Calculated properties

Compound & System & Theory & Remark & Formation energy relative to 0.125 perovskite CaTiO$_3$ + 0.875 perovskite CaZrO$_3$ [meV per formula unit] \\
\hline
perovskite CaTiO$_3$:Zr (7 Zr_Ti per 8 f.u.) & single quasirandom configuration, fully relaxed at zero pressure & PBEsol & not checked against measurements & 37.5 \\